DFT results

## orthorhombic Sc7Ge2Te2 (space group Imm2)
r2SCAN+rVV10 results
formation energy: -0.93 eV per atom

## monoclinic Tm5Pt2 (space group C2/c)
r2SCAN+rVV10 results
formation energy: -0.92 eV per atom

## trigonal Sb3Te2S (space group P-3m1)
r2SCAN+rVV10 results
formation energy: -0.15 eV per atom

## orthorhombic Ga2Al2SnSb2Se (space group Fmm2)
r2SCAN+rVV10 results
formation energy: -0.24 eV per atom

## tetragonal MnPd5S (space group P4/mmm)
r2SCAN meta-GGA results
formation energy: -0.36 eV per atom

## double perovskite strontium yttrium niobate
r2SCAN+rVV10 results
formation energy: -3.45 eV per atom

## rhombohedral silicon monoselenide (space group R3m)
r2SCAN+D4 results
formation energy: 0.09 eV per atom

## orthorhombic NaScSnO4 (space group Pmc21)
HSEsol results
formation energy: -2.53 eV per atom

## CsPbLaF6 (space group P3)
PBE0 results
formation energy: -3.35 eV per atom

## monoclinic potassium trimolybdate (space group C2/c)
r2SCANh results
formation energy: -2.17 eV per atom

## tetragonal MgHgSi2P4 (space group I-4)
r2SCAN meta-GGA results
formation energy: -0.33 eV per atom

## orthorhombic Hg3SeS2 (space group Imm2)
HSE06 hybrid DFT results
formation energy: -0.27 eV per atom

## orthorhombic Nd3AlO6 (space group Cmc21)
r2SCAN meta-GGA results
formation energy: -3.58 eV per atom

## tetragonal VMo4Si3 (space group I4/mcm)
r2SCAN meta-GGA results
formation energy: -0.48 eV per atom

## cubic CuMn2S4 (space group Fd-3m)
r2SCAN meta-GGA results
formation energy: -0.79 eV per atom

## tetragonal MgCdZn2Te4 (space group I-4)
r2SCAN+rVV10 results
formation energy: -0.64 eV per atom

## trigonal Ti6O (space group P-31m)
r2SCAN meta-GGA results
formation energy: -0.88 eV per atom

## orthorhombic La3Ga11 (space group Immm)
r2SCAN+rVV10 results
formation energy: -0.58 eV per atom

## orthorhombic Cd4Te3S (space group Pmm2)
r2SCAN+rVV10 results
formation energy: -0.56 eV per atom

## NaInSn2 (space group P212121)
r2SCANh results
formation energy: -0.22 eV per atom

## rhombohedral Na9ScMo6O24 (space group R-3)
r2SCAN meta-GGA results
formation energy: -2.31 eV per atom

## tetragonal Ga2SiSe (space group I-42d)
r2SCAN meta-GGA results
formation energy: -0.31 eV per atom

## Mo3Ir (space group Pm-3n)
DFT (PBEsol) results
formation energy: -0.10 eV per atom

## tetragonal LiSc4GeTe4 (space group I4/m)
r2SCAN+rVV10 results
formation energy: -1.23 eV per atom

## tetragonal Ti2MoTl (space group P4/mmm)
r2SCAN meta-GGA results
formation energy: -0.14 eV per atom

## monoclinic Mg2V4O9 (space group C2/c)
r2SCAN meta-GGA results
formation energy: -2.74 eV per atom

## monoclinic Cu2CdSnSe3S (space group Cm)
r2SCAN+rVV10 results
formation energy: -0.46 eV per atom

## Sr4Pd5ZnP6 (space group C2/m)
r2SCAN meta-GGA results
formation energy: -0.95 eV per atom

## monoclinic Li4Ni3Sn(PO4)4 (space group Pm)
r2SCAN+U results
formation energy: -2.22 eV per atom

## triclinic BaV13O18 (space group P-1)
r2SCAN+U results
formation energy: -2.48 eV per atom

## rhombohedral BiAl(BO3)2 (space group R-3)
HSEsol results
formation energy: -2.42 eV per atom

## DyPd8P2 (space group C2/m)
r2SCAN meta-GGA results
formation energy: -0.67 eV per atom